{"compound": "MgO(111) (hydroxylated, bridging OH: 13.1 nm⁻²)", "system": "surface O atom (bonded to H and 3 Mg, and to Al of the adsorbate; donating an H bond to O; 0.3 Å above the adsorbate-free surface's top heavy atom) beside intact adsorbed AlMe3, coverage 1.09 per nm²", "method": "HSE06 ΔSCF on r2SCAN+rVV10 geometries", "remark": "its lab check passed, but had no case like this", "core-level O 1s binding energy (from the vacuum level of the adsorbate-free surface, calibrated to one measured line) [eV]": 534.69, "core-level O 1s binding-energy shift (relative to the substrate's own line) [eV]": 2.61}
{"compound": "amorphous InGaZnO4 with 6.9 OH per nm²", "system": "surface O atom (bonded to H and Ga, and to Ti of the adsorbate; 0.9 Å below the adsorbate-free surface's top heavy atom) beside intact adsorbed Ti(NMe2)4, coverage 0.86 per nm²", "method": "r2SCAN ΔSCF on r2SCAN+rVV10 geometries", "remark": "its lab check passed, but had no case like this; one small patch, and a learned potential made the glass; the surface is metastable, as it has a lower form", "core-level O 1s binding energy (from the vacuum level of the adsorbate-free surface, calibrated to one measured line) [eV]": 536.12, "core-level O 1s binding-energy shift (relative to the substrate's own line) [eV]": 1.57, "initial-state part of the O 1s shift (relative to the substrate's own line) [eV]": 0.54, "final-state (screening) part of the O 1s shift (relative to the substrate's own line) [eV]": 1.03}
{"compound": "gaseous tetraethoxysilane (Si(OEt)4)", "system": "O atom (bonded to C and Si; one of 4 alike), isolated molecule", "method": "r2SCAN ΔSCF on r2SCAN+rVV10 geometries", "core-level O 1s binding energy (from the vacuum level, calibrated to one measured line) [eV]": 537.56, "core-level O 1s binding-energy shift (relative to O bonded to 2 H in gaseous H2O) [eV]": -2.34, "initial-state part of the O 1s shift (relative to O bonded to 2 H in gaseous H2O) [eV]": -0.45, "final-state (screening) part of the O 1s shift (relative to O bonded to 2 H in gaseous H2O) [eV]": -1.89}
{"compound": "p(2×1)-O/Mo(110) (0.5 ML, threefold hollow)", "system": "O atom (in C5MoO5; bonded to C, and to Mo of the surface; O-C 1.18 Å, O-surface Mo 2.46 Å) of reacted Mo(CO)6 (split into C5MoO5 (on Mo and O) and CO (on Mo)), coverage 0.89 per nm²", "method": "r2SCAN ΔSCF on r2SCAN+rVV10 geometries", "remark": "its lab check passed, but had no case like this; other products may be lower", "core-level O 1s binding energy (from the Fermi level, calibrated to one measured line) [eV]": 531.92}